Formula	Symmetry	Case	Method	Remark	Result
loss of one Si atom from adsorbed SiSiSi to the Rh(211) surface, leaving Si2* and Si*	-	-	harmonic transition-state theory on r2SCAN+rVV10//rev-vdW-DF2	the same calculation in rev-vdW-DF2 missed its lab check on barriers; an adsorbate's atoms are at most weakly bonded to each other; the barrier may be too low, as DFT didn't follow the whole path; the slab's lower magnetic state isn't used	log10(k_f/s⁻¹) at 200 °C 6.1; log10(k_f/s⁻¹) at 300 °C 7.3; log10(k_f/s⁻¹) at 400 °C 8.1; log10(k_rev/s⁻¹) at 300 °C, per site at unit coverages 4.8
tetragonal Al3 Zr1	#139	point defect Co(Zr), D0_23 structure	PBEsol	not checked against measurements; it's magnetic in only some functionals	defect formation energy relative to the lowest-energy Co site at the Al-rich limit where a native defect becomes spontaneous 0.00 eV; defect formation energy relative to the lowest-energy Co site at the Zr-rich limit where a native defect becomes spontaneous 2.44 eV; relative formation energy of Co (most stable site = 0) at chemical potentials midway between the two limits 0.70 eV
Si substituting for Al at the Σ5 (310)[001] symmetric tilt grain boundary in CsCl-type IrAl	-	substituting on the most open Al site, one solute atom per 0.85 nm²	r2SCAN	not checked against measurements	segregation energy relative to a substitutional site in bulk IrAl (negative = favorable segregation) -0.30 eV
cubic BAs	F-43m	vacancy of B, net spin 1 μB at charge -2 and 0 μB at charge -3	HISS	this method missed its lab check	triple acceptor level (2−/3−) above E_v 1.76 eV; triple acceptor level (2−/3−) below E_c 0.39 eV